Computed values

We ran HSE06 on kesterite Cu2ZnSnSe4 (I-4, #82) ((100) biaxial strain, ε = +1%) and found that its theoretical lowest direct band-gap energy E_dir is 0.879 eV, its E_strained − E_unstrained is 0.935 meV per atom and its ⟨σ_∥⟩ (tension positive) is 0.697 GPa. As measured, unstrained Cu2ZnSnSe4 (kesterite, I-4) has a band gap of 1.05 eV (direct, at zone centre, diffuse reflectance and transmission).
We ran PBEsol on Ca1 Ga2 Pd1 Sn1 (Fmm2, #42) and found that its mean density of states in a window of roughly ±0.4 eV centred on E_F is 0.349 states/eV per atom.
When Mg3 Pt4 Zr1 (Im-3m, #229) is calculated with HSE06, the mean density of states in a window of roughly ±0.2 eV centred on E_F is 0.480 states/eV per atom.
We ran PBEsol on Cd1 Pb4 S5 (I4/m, #87) and found that its lowest ω_opt(Γ) (< 0 if imaginary) is -37.58 1/cm.
We ran PET-OMat-S (machine-learned potential) on Ca1 Co1 Ga1 La1 (F-43m, #216) (remark: not the ground state) and found that its polycrystalline P-wave velocity is 3.666 km s⁻¹, its polycrystalline shear wave velocity is 1.988 km s⁻¹ and its Debye temperature from elastic constants is 229.4 K.
We ran HSE06 on TaNi (P4/mmm) (on the lattice of TaPt) and found that its mean density of states in a window of roughly ±0.2 eV centred on E_F is 0.709 states/eV per atom, its spin polarisation near the Fermi level is 0.40 % and its maximum site-projected spin moment is 0.670 μ_B.
We ran PET-OMat-S+D3(BJ) (machine-learned potential) on S (P3_221, #154) (remark: doubtful: it relaxed to a cell whose proportions differ from the given one's by over 8%) and found that its lowest ω_opt(Γ) (< 0 if imaginary) is 35.59 1/cm.
When Ca2 Eu1 Zn2 (Cmmm, #65) is calculated with HISS, the lowest ω_opt(Γ) (< 0 if imaginary) is 57.75 1/cm.